Computed values

[DFT-r2SCAN] fluorite-type PtSn2: states at the Fermi level = 0.30 per eV per atom
[DFT-r2SCAN] ordered LaMg0.25Zn0.75 (Pmmm, orthorhombic): absorption of a small sphere in water (400 to 700 nm) = 19 μm²/μm³, absorption of a small sphere in water (700 to 1350 nm) = 4.8 μm²/μm³
[r2SCAN+rVV10] Na2Li2SrBi2 (R-3m): mean Bader charge (Na) = 0.77 e, mean Bader charge (Li) = 0.86 e, mean Bader charge (Sr) = 1.39 e, mean Bader charge (Bi) = -2.32 e
[r2SCAN+rVV10] SbSBr (Pnma, orthorhombic), Mössbauer signal from 121Sb nuclei: isomer shift against InSb (Sb) = -6.85 mm/s, quadrupole coupling (Sb) = 9.76 mm/s, field gradient Vzz (Sb) = -22.3 ×10²¹ V/m², field gradient's asymmetry (Sb) = 0.16
[DFT-r2SCAN] MnAu3In (P21/m): calculated band gap with spin-orbit coupling = 0.00 eV
[r2SCAN+U] YCrWO6 (P-31c): electrons per atom (filled shells, O 2p) = 4.9, band centre from the valence band top (filled shells, O 2p) = -3.36 eV
[DFT-r2SCAN] TbOsB4 (Pbam, orthorhombic): reflectance (450 nm) = 42 %, reflectance (550 nm) = 39 %, reflectance (633 nm) = 39 %, reflectance (650 nm) = 39 %
[DFT-r2SCAN] IrCuZnGa (F-43m, cubic): formation energy = -0.2 eV per atom
[r2SCAN+rVV10] Fr2SeCl4 (I4/mmm, tetragonal): electron density of states mass = 4.8 m_e, effective density of conduction states at 300 K = 2.6e+20 per cm³, distance to the next conduction band = 0.47 eV, hole mass = 40 m_e, hole density of states mass = 23 m_e, effective density of valence states at 300 K = 2.7e+21 per cm³
[DFT-r2SCAN] PbIn2O5 (Cmcm, orthorhombic): field gradient Vzz (Pb) = 20.7 ×10²¹ V/m², field gradient's asymmetry (Pb) = 0.43, field gradient Vzz (In) = 2.87 ×10²¹ V/m², field gradient's asymmetry (In) = 0.47, quadrupole coupling size (In) = 53.5 MHz, highest NQR line (In) = 8.76 MHz
[DFT-r2SCAN] Nb2Co6B (Fm-3m): formation energy = -0.1 eV per atom
[DFT-r2SCAN] Ca2Cu3As4 (Ibam, orthorhombic): mean Bader basin volume (Ca) = 13.6 Å³, mean Bader basin volume (Cu) = 14.3 Å³, mean Bader basin volume (As) = 24.7 Å³
[DFT-HSE06] La2GeTe (Pmmn, orthorhombic): calculated band gap = 0.0 eV
[DFT-r2SCAN] CePd2Al8 (C2/m, monoclinic): mean Bader basin volume (Ce) = 22.0 Å³, mean Bader basin volume (Pd) = 32.0 Å³, mean Bader basin volume (Al) = 13.6 Å³
[r2SCAN+rVV10 shifted to the HSE06 gap] Na2SrI2Br2 (C2/m, monoclinic): refractive index at long wavelengths = 1.79, electronic permittivity = 3.21, refractive index at 589 nm = 1.83, birefringence at long wavelengths = 0.045, birefringence at 589 nm = 0.052, Abbe number = 27
[DFT-r2SCAN] Ti2Cr3Mn (R-3m): mean spins within spheres (Mn) = 1.48 μB
[DFT-r2SCAN] Y2Ir4AlSi3 (P-4m2, tetragonal), Mössbauer signal from 193Ir nuclei: mean isomer shift against Ir metal = 0.78 mm/s
[DFT-r2SCAN] Mg2NiPt9 (P4/mmm, tetragonal): net magnetic moment = 0.0 μB per atom
[DFT-r2SCAN] LaTi2Rh2 (I4/mmm, tetragonal): states at the Fermi level = 0.93 per eV per atom
[DFT-r2SCAN] VPt2Al4 (R-3m, rhombohedral): permittivity at 633 nm (ε1) = 3.0, permittivity at 633 nm (ε2) = 9.8
[DFT-HSE06] Li2HgAlF8 (Cmmm): calculated band gap = 1.9 eV
[r2SCAN+U] Li2CdCrCl6 (P1, triclinic): volume = 21 Å³ per atom
[r2SCAN+U] ErVF6 (Fm-3m, cubic): nearest neighbours (V–F) = 1.94 Å, nearest neighbours (Er–F) = 2.14 Å
[DFT-r2SCAN] IrPdB (Fdd2, orthorhombic): elastic constant (C44) = 40.2 GPa, elastic constant (C55) = 126 GPa, elastic constant (C66) = 68.7 GPa